Computed values

anatase-type TiO2–GeO2 superlattice with (001) stacking, fully relaxed C2/c cell, repeat of 2 + 1 cation layers
functional: r2SCAN+rVV10
remark: not checked against measurements
avg. bond distance for Ti: 1.941 Å
length of the shortest bond to any titanium atom: 1.915 Å
effective number of neighbours coordinating titanium: 5.9
maximum displacement d_max of Ti from its ideal site: 0.05 Å
avg. bond distance for Ge: 1.894 Å
length of the shortest bond to any germanium atom: 1.885 Å

TiO2 in the rutile structure with In on 1 of the Ti sites and Cl on 1 of the O sites in 16 formula units, lowest-energy configuration found, relaxed to zero stress, space group Cm
functional: r2SCAN+rVV10
remark: not checked against measurements; the rutile cell can't hold a distortion that may lower it
avg. bond distance for Ti: 1.944 Å
length of the shortest bond to any titanium atom: 1.785 Å
effective number of neighbours coordinating titanium: 5.5
maximum displacement d_max of Ti from its ideal site: 0.39 Å
avg. bond distance for In: 2.135 Å
length of the shortest bond to any indium atom: 2.120 Å

Er/F co-substituted anatase TiO2 with 1 Er on the Ti sublattice and 1 F on the O sublattice per 16 f.u., lowest in energy of the configurations tested, no applied stress, space group Pm
functional: r2SCAN+rVV10
remark: not checked against measurements
avg. bond distance for Ti: 1.942 Å
length of the shortest bond to any titanium atom: 1.851 Å
effective number of neighbours coordinating titanium: 5.8
maximum displacement d_max of Ti from its ideal site: 0.18 Å
avg. bond distance for Er: 2.172 Å
length of the shortest bond to any erbium atom: 2.096 Å